Calculated properties

Q: What does HSE06 on r2SCAN geometries give for a Zn atom (bonded to 4 O; 3.62 Å from the defect) at an O vacancy (charge 0; the missing O was bonded to 2 In and 1 Zn; nearest metals In at 2.1 Å, In at 2.2 Å, Zn at 2.5 Å, Zn at 2.8 Å and Zn at 3.6 Å) in low-density a-InGaZnO4 model with ρ = 4.75 g·cm⁻³ (remark: such values missed their lab check; a learned potential made the glass)?
A: The C_Q(⁶⁷Zn) is 15.8 MHz.

Task: estimate the ωB97X-D3(BJ) result for gaseous InHCl⁺ (singlet, cation of: chlorohydridoindium).
Answer: Hirshfeld charge q(In) 1.02 e, Hirshfeld charge q(H) 0.02 e and Hirshfeld charge q(Cl) -0.04 e

Q: What does PBEsol ΔSCF on r2SCAN+rVV10 geometries give for a C atom (bonded to H and 2 C, and to Co of the surface; C-C 1.42 to 1.44 Å, C-surface Co 2.04 Å; one of 3 alike) of intact adsorbed aniline on adsorbate-free Co(0001) (coverage 1.19 per nm²) (remark: its lab check passed, but had no case like this)?
A: The C 1s core-level binding energy relative to E_F (calibrated against one experimental peak) is 284.57 eV.

Q: What does PBEsol on r2SCAN geometries give for Li migration by the vacancy mechanism in Ir (Fm-3m) (on Ir's site, paired with a vacancy of Ir) (remark: the same calculation in r2SCAN missed its lab check on differences between solutes)?
A: The E_a for diffusion, equilibrium c_v is 4.44 eV and the Q at fixed vacancy concentration is 2.61 eV.

Q: What does ωB97M(2)//PBE0-D3(BJ) give for the gas-phase reaction As(NiPr2)3 → AsH(NiPr2)2 + iPrN=CMe2 (remark: not checked against measurements)?
A: The one-step enthalpy of the transition state relative to the reactants at 298 K is 263.2 kJ/mol.

Task: estimate the optB88-vdW//rev-vdW-DF2 result for CH2CH* dissociation to C2H2* + H* on Si-terminated RhSi(011), a MnP-type structure indexed with b < a < c (remark: not checked against measurements).
Answer: reaction energy E_rxn, non-interacting separate adsorbates 0.10 eV

Task: estimate the one-shot HSE06 on r2SCAN+rVV10 orbitals and geometries result for an isolated slab with 5 metal-atom layers built from bulk ferroelectric Pca21 ZrO2 in the (111) orientation (polar axis c, with 3 H2O taken up on each face and 1 × (H⁺ taken off on the positive face and H⁺ added on the negative face) per 46 Å² cell) (remark: not checked against measurements).
Answer: surface formation energy (mean of both faces, relative to the crystal and free H2O at 0 K) 0.07 J m-2, ΔE vs. bulk m-phase (P21/c) and free H2O at 0 K 83.4 meV per cation, polymorph energy of the bulk from which the slab was cut, measured from the monoclinic (P21/c) bulk 62.4 meV per cation and total adsorption energy E_ads of H2O per cell, referenced to the clean film (negative = exothermic) -6.694 eV

Task: estimate the B3LYP-D4/C-PCM with no outer waters result for aqueous-phase [FeCl2(OH)(H2O)]− (distorted tetrahedral, quintet).
Answer: length of the O–H bond to the most positive H atom 0.971 Å, zero-point vibrational energy 98.3 kJ/mol and iron coordination number (CN) 4

Q: What does HSE06 give for a tungsten substitutional on germanium in hexagonal germanium dioxide (remark: spin-orbit coupling matters here, and is left out; less sure for a partly filled d or f shell; the host's gap may be too narrow)?
A: The trap level E_t − E_v (+2/+1) is 3.36 eV, the trap depth E_c − E_t (+2/+1) is 2.49 eV, the trap level E_t − E_v (+1/0) is 4.89 eV and the trap depth E_c − E_t (+1/0) is 0.96 eV.

Task: estimate the PBEsol (partly with r2SCAN force constants) + T-matrix and Boltzmann transport result for a platinum substitutional on carbon in 4H-silicon carbide (4H polytype, quasi-cubic (k) C site, neutral, 1e20 defects/cm³, 300 K, relaxation-time approximation) (remark: the same calculation in r2SCAN missed its lab check; from a small supercell, whose images affect the defect strongly).
Answer: phonon frequency at 50% thermal conductivity accumulation 5.2 THz and mean free path below which phonons carry 50% of the heat 80 nm

Task: estimate the ωB97M-V//ωB97X-D3(BJ) result for the gas-phase dissociative ionization e⁻ + PMe2(SMe) → PMe(SMe) + CH3⁺ + 2 e⁻ (remark: not checked against measurements).
Answer: thermochemical reaction threshold ΔE(0 K) 12.66 eV

Task: estimate the r²SCAN result for Si on Co's site paired with one Co vacancy in CoSi2 (Fm-3m) (remark: not checked against measurements).
Answer: binding energy (isolated defects minus complex) for Co vacancy and Si on Co's site -0.20 eV

Task: estimate the PBEsol on HSE06 geometries result for an arsenic substitutional paired with carbon in an interstitial position in diamond cubic silicon (charge 0, spin 1/2, about Cs symmetry, nucleus: Si with 4 Si at 2.32 to 2.36 Å, 3.32 Å from the atom with the most spin, mean of 2 alike) (remark: sensitive to the k-mesh).
Answer: atomic spin population (Voronoi partitioning) 0.033 electrons

Q: What does transition-state theory on optB88-vdW//r2SCAN+rVV10 (no better than guessing on published processes) give for the initial uptake of bis(cyclopentadienyl)ruthenium after the inhibitor 3-hexyne (100 Pa; a full layer wherever it stays) on clean TiN(100) versus NH2/NH-terminated amorphous Si3N4 (4.3 and 4.3 nm⁻², respectively) (precursor at 10 Pa) (remark: r2SCAN+rVV10 missed its lab check on sticking probabilities; first steps on ideal surfaces, not a film's selectivity; one patch of a glass that a learned potential made; the slab has a lower form; this approach missed its lab check on selectivity; uptake on TiN(100) is rough)?
A: The log10(rate on TiN(100) / rate on Si3N4) at 150 °C is -7.3, the log10(rate on TiN(100) / rate on Si3N4) at 250 °C is -5.7 and the log10(rate on TiN(100) / rate on Si3N4) at 350 °C is -4.6.

Task: estimate the r2SCAN+rVV10//rev-vdW-DF2 result for orthorhombic palladium(II) fluoride (PdF2) (Pbca) (remark: not checked against measurements; counts from a falsely ferromagnetic state of an element; open d shells are described poorly without a U).
Answer: harmonic-phonon reaction enthalpy for formation from solid Pd and F2 gas (298 K, 1 bar) -1.436 eV atom⁻¹

Task: estimate the harmonic transition-state theory on r2SCAN+rVV10//rev-vdW-DF2 result for the reaction Ru(Me-amd)(CO)2* → Ru(Me-amd)(CO)* + CO* on Ru(10-11) (Me-amd: N,N'-dimethylacetamidinate) (remark: the same calculation in rev-vdW-DF2 missed its lab check on barriers).
Answer: base-10 logarithm of the forward reaction rate constant in s⁻¹ at 200 °C 9.3, base-10 logarithm of the forward reaction rate constant in s⁻¹ at 300 °C 10.0 and base-10 logarithm of the forward reaction rate constant in s⁻¹ at 400 °C 10.5